DFT results

the reaction RuH(PF2)2(PF3)* → RuH(PF2)2* + PF3* on Ru(0001) was studied in r²SCAN+rVV10//rev-vdW-DF2 (remark: the same calculation in rev-vdW-DF2 missed its lab check; only an estimate, as no saddle converged), where its activation energy from the adsorbed reactant equals 1.36 eV.
Within DD-PBE0 on HSE06 geometries, Cr on Zn's site in wurtzite ZnO [P63mc] (charge +2, spin 1, about C3v symmetry, nucleus: Cr with 4 O at 1.78 to 1.79 Å, part of the defect and with the most spin) is found to have a spin-up minus spin-down electron count in the atom's Voronoi cell of 1.878 electrons.
gaseous Ru(OMe)⁺ (quintet, cation of: methoxoruthenium) was studied in ωB97X-D3(BJ), where its q_Hirshfeld(Ru) equals 0.95 e, its Hirshfeld charge of the OMe group equals 0.05 e, its Hirshfeld spin population on the Ru atom equals 3.37 and its Hirshfeld ρ_spin(OCH₃) equals 0.63.
Within transition-state theory on rev-vdW-DF2//r²SCAN+rVV10, the reaction H* + H* → H2(g) (recombinative desorption) at facing atoms of two dimer rows (Si-H and Ge-H) on H-terminated Si(001)-(2×1) (2.36 nm² supercell) (remark: r2SCAN+rVV10 missed its lab check on barriers; the path was followed in a higher electronic state) is found to have a log10(k/s⁻¹) at 400 °C of -1.2, a log10(k/s⁻¹) at 600 °C of 2.1, a log10(k/s⁻¹) at 800 °C of 4.2 and a log10(k/s⁻¹) at 1000 °C of 5.6.
the gas-phase dissociation CF3OCHF2 → CHF2O + CF3 (parent molecule: difluoromethyl trifluoromethyl ether) was studied in B2GP-PLYP-D3(BJ)//ωB97X-D3(BJ) (remark: not checked against measurements), where its bond strength (BDE, 0 K) equals 4.35 eV.
Within ωB97M-V//ωB97X-D3(BJ), the gas-phase dissociation TeCl(NHMe)⁻ → Te(NHMe) + Cl⁻ (remark: not checked against measurements) is found to have a 0 K dissociation energy of 0.63 eV.
Within r2SCAN meta-GGA, an O atom (bonded to 1 In, 1 Ga and 1 Zn; 2.95 Å from the defect) at interstitial H (charge -1; as H on metal; nearest metals Zn at 1.7 Å, In at 2.1 Å, Zn at 2.9 Å, In at 2.9 Å and Ga at 3.3 Å) in low-density amorphous InGaZnO4 (4.75 g/cm³) (remark: not checked against measurements; a learned potential made the glass; usually not the lowest form at this charge; without the cell's charged background, about 0.2 eV higher per unit of positive charge; with the core hole its sign may differ) is found to have an initial-state ΔBE(O 1s) vs. the O mean in the defect-free film of 0.14 eV and an initial-state O 1s core-level binding energy shift relative to the same atom in the defect-free structure of -0.38 eV.
Within ωB97X-D3(BJ), the ligand redistribution SiH3N(CH3)2(g) + AlI3(g) → SiH2IN(CH3)2(g) + AlHI2(g) is found to have an entropy of activation at 298 K and 1 bar (singlet pathway, from separated reactants) of -183.8 J/(mol K) and a change in zero-point energy on going from the free reactants to the singlet transition state of 4.9 kJ mol⁻¹.
a freestanding HfO2 membrane with (112) faces and 8 cation layers, derived from the tetragonal P42/nmc polymorph (indexing cell 3.6 Å × 3.6 Å × 5.2 Å, H2O uptake of 2 per 36 Å² per side) was studied in r²SCAN on r²SCAN+rVV10 geometries (remark: not checked against measurements; it may have no barrier to the lower form; sensitive to the arrangement of H; only metastable), where its unsigned vacuum potential jump ΔV_vac between opposite faces equals 0.00 eV.
Within r²SCAN+rVV10, B substituting for Se in free-standing monolayer 2H-WSe2 is found to have a stable charge state at midgap Fermi level of -1 e.
the aqueous cleavage of the Si-N bond of SiH(OH)2-NHSiH3 (a cluster model of silicon nitride) by HF (3 further explicit waters, etchant at 1 mol/L, associative path) was studied in DLPNO-CCSD(T)/CBS//B3LYP-D4 plus ωB97M-V/SMD solvation (remark: this method missed its lab check; the change with temperature is unreliable; ωB97M-V's Si-N barriers are far below those from measured etch rates), where its log10 of the Eyring rate constant per bond (s⁻¹) at 80 °C and 1 M etchant equals 3.1.
Cu at the symmetric Σ9 (114)[1-10] tilt GB in Mo (bcc) (Mo-site substitution, solute areal density 2.37 nm⁻²) was studied in PBEsol + Landauer transport (remark: the same calculation in r2SCAN missed its lab check on pure metals' clean boundaries; may not be converged), where its RA_doped − RA_clean equals -0.042 fΩ m², its specific resistance equals 0.798 fΩ m², its average probability of electron reflection equals 50.3 % and its G/A (Landauer) equals 0.6301 ×10¹⁵ S/m².
Ar at a vacancy trap on the Ti sublattice of TiN (titanium mononitride) [Fm-3m, No. 225] (Ar coordinated by 6 N and 12 Ti) was studied in r2SCAN meta-GGA (remark: rough, from a coarse k-mesh), where its trace of the relaxation volume tensor equals 11.6 Å3.
Within r²SCAN+rVV10, Ga-doped layered hexagonal Al0.67Sc0.33N (16.7% of cation sites, layers held flat) (+2% biaxial strain relative to the wurtzite phase's (0001) plane, one Al24Sc16Ga8N48 SQS cell) (remark: not checked against measurements) is found to have a cell parameter a of 3.335 Å and a lattice constant c of 4.473 Å.
the Σ3 asymmetric tilt grain boundary with (22-1) and (001) boundary planes about the [1-10] axis in CsCl-type RuAl was studied in r²SCAN + Landauer transport (remark: this method missed its lab check on pure metals' clean boundaries), where its specific resistance equals 1.75 fΩ m², its ⟨R⟩ for electrons impinging from the (22-1) grain equals 71.1 %, its ⟨R⟩ for electrons impinging from the (001) grain equals 68.5 % and its G/A (Landauer) equals 0.3987 ×10¹⁵ S/m².
Within LAK on r²SCAN geometries, a Zn atom (bonded to 4 O at 1.93 to 1.99 Å) in amorphous In-Ga-Zn-O (In:Ga:Zn = 2:1:3) (quenched sample no. 1, free of defects) (remark: such values missed their lab check; a learned potential made the glass) is found to have a ⁶⁷Zn quadrupole coupling constant (C_Q) of -14.6 MHz.
A Zn atom (bonded to 4 O; 3.64 Å from the defect) at an O vacancy holding one H (charge -1; as H on metal; the missing O was bonded to 1 Ga and 2 Zn; nearest metals Ga at 1.9 Å, Zn at 2.0 Å, Zn at 2.5 Å, Zn at 3.5 Å and Zn at 3.6 Å) in amorphous In-Ga-Zn oxide (In:Ga:Zn = 1:1:4) was studied in r2SCAN meta-GGA (remark: such values missed their lab check; a learned potential made the glass; metals trap two of the electrons, and in HSE06 such forms are almost never as stable as charge +1; includes a lasting rearrangement of the glass), where its ⁶⁷Zn quadrupole coupling constant (C_Q) equals -9.7 MHz and its η (EFG) equals 0.38.
amorphous indium gallium zinc oxide (In:Ga:Zn = 2:1:1 in atomic ratio) with interstitial oxygen (at a site where it rests at charge 0 as a peroxide ion, with O bonded to In at 2.25 Å, In at 2.30 Å, In at 2.63 Å, and O bonded to In at 2.18 Å, In at 2.29 Å, In at 2.30 Å) was studied in HISS (remark: a learned potential made the glass; not checked against measurements, and a related check on crystals missed; a single hole may be bound too weakly; one site in one model; includes a lasting rearrangement of the glass), where its defect correlation energy U_eff equals -1.56 eV.
Within r²SCAN + T-matrix and Boltzmann transport, Mg on Al's site in wurtzite AlN [P63mc] (charge -1, no free-carrier scattering, 1e20 defects/cm³, averaged over directions) (remark: this method missed its lab check on dopants that give free carriers; the defect's scattering is probably a little low) is found to have a lattice contribution to the thermal conductivity at 200 K of 511 W/(m·K), a lattice contribution to the thermal conductivity at 400 K of 191 W/(m·K) and a lattice contribution to the thermal conductivity at 600 K of 118 W/(m·K).
Interstitial H (charge -1; 1.7 Å into the amorphous SiO2 from the interface at the C face (000-1) of 4H-SiC; nearest its centre are H at 0.0 Å, Si at 1.5 Å and H at 2.3 Å) in a stack of SiO2/4H-SiC (polar faces) was studied in PBEsol on HSE06 geometries (remark: atoms' shifts narrowly missed their lab check; one small model of the interface; atoms move off their sites), where its initial-state contribution to the defect-induced O 1s binding-energy shift of an atom 2.6 Å from the defect's center equals -1.16 eV, its initial-state contribution to the defect-induced C 1s binding-energy shift of an atom 2.8 Å from the defect's center equals -0.53 eV, its initial-state contribution to the defect-induced O 1s binding-energy shift of an atom 2.9 Å from the defect's center equals -0.29 eV, its initial-state contribution to the defect-induced Si 2p binding-energy shift of an atom 3.0 Å from the defect's center equals -0.66 eV, its initial-state contribution to the defect-induced C 1s binding-energy shift of an atom 3.1 Å from the defect's center equals -0.48 eV and its initial-state contribution to the defect-induced Si 2p binding-energy shift of an atom 3.1 Å from the defect's center equals -0.43 eV.
gaseous GeHBr⁺ (doublet, cation of: bromogermylene) was studied in ωB97X-D3(BJ), where its distance between Ge and H equals 1.566 Å, its distance between Ge and Br equals 2.192 Å and its θ_Br-Ge-H equals 116 degrees.
Within r²SCAN on r²SCAN+rVV10 geometries, the reaction Zr-O + H2O → Zr-OH + H-O of one molecule with one Zr-O bond in amorphous phase of ZrO2 (typical-bond average, N = 3) (remark: barely checked against measurements; a learned potential made the glass; probably about 0.2 eV too low, to judge by coupled cluster on molecules; the search is unsure in glasses with a metal; at some sites the attacked bond doesn't fully break) is found to have a saddle-point energy (isolated molecule + pristine glass taken as zero) of 1.84 eV.
Within DD-RSH-CAM, La-site Sb (Sb(La)) in rhombohedral perovskite LAO is found to have a nearest-neighbour Sb–O distance, charge state +2 of 2.02 Å, a Δr(Sb) from the lattice site, q = +2 of 0.67 Å, a nearest-neighbour Sb–O distance, charge state 0 of 2.20 Å and a Δr(Sb) from the lattice site, q = 0 of 0.56 Å.
Within r²SCAN molecular dynamics, the recoil ejection of Si(CH3) from the surface of Si(111), with one CH3 on each top Si atom (single 8.971 eV recoil event, entire Si(CH3) fragment knocked perpendicularly away from the surface, initially held by 3 Si–Si bonds with its Si atom 2.30 Å lower than the highest atom, lateral cell area 1.15 nm², 0 K) is found to have a peak restoring force F_max on Si(CH3) of 4.89 eV/Å, a Δz(Si(CH3)) at peak force of 1.17 Å, a θ of ejected Si(CH3) (from the normal, on clearing the surface) of 1 degrees, an in-plane centre-of-mass kinetic energy of the Si(CH3) group as it comes free of 0.00 eV, a kinetic energy of the Si(CH3) group about its centre of mass as it comes free of 0.17 eV and a slab kinetic energy as Si(CH3) clears the surface of 1.14 eV.